DFT results

formula; symmetry; system; theory; remark; result; expt.
MgLaPd4In2; R-3m; -; PBEsol+SOC; -; D(E) averaged from about 0.2 eV below to about 0.2 eV above EF 0.475 states/eV per atom; -
MnPt7; R-3m; -; LDA; doubtful: it includes the strain energy of another functional's geometry; formation energy from the elements -0.11 eV atom⁻¹; -
UPb; Pm-3m; -; SevenNet-l3i5 (machine-learned potential); -; formation energy from the elements 0.38 eV atom⁻¹; UPb (phase not stated): formation enthalpy = -37.6 kJ/mol (298 K)
CrNi3; Pmmm; -; r2SCAN; doubtful; K0 175 GPa; -
CaGeC2O6; R-3; -; r2SCAN; -; theoretical energy band gap 3.93 eV; -
Zr8NiPdGa2; P422; -; PBEsol; -; D(E) averaged from about 0.4 eV below to about 0.4 eV above EF 1.183 states/eV per atom; -
PbHgSe2; P3m1; -; WC; -; directionally averaged hole effective mass (harmonic mean) 0.587 m_0; -
Ba2Mn2Rh2As3P; C2; at 4.5 GPa; PET-MAD-S 1.6 (machine-learned potential); -; average volume per atom 19.5 Å3/atom; -